| Crystal | Space group | Functional | Permittivity at 633 nm (ε1) | Permittivity at 633 nm (ε2) |
|---|---|---|---|---|
| AgCuSb<sub>2</sub>Se<sub>4</sub> | C2, No. 5 | r2SCAN+rVV10 | 17 | 16 |
| Cu<sub>6</sub>Zn<sub>5</sub>In | Cmmm, No. 65 | r2SCAN | -5.9 | 3.9 |
| Ti4InC3 | P63/mmc | r2SCAN | 4.8 | 23 |
| Mg5Ag4Ga | P4/mmm | r2SCAN | -19 | 17 |